First-principles data

- KYO2 [R-3m, rhombohedral]: DFT (r2SCAN) electronic permittivity by r2SCAN 3.34
- SrIF [R-3m, rhombohedral]: DFT (r2SCAN) electronic permittivity by r2SCAN 2.96
- CsCuO [Cmcm, orthorhombic]: DFT (r2SCAN) electronic permittivity by r2SCAN 3.95
- MgMoO4·H2O [Fddd, orthorhombic]: DFT (r2SCAN) electronic permittivity by r2SCAN 2.25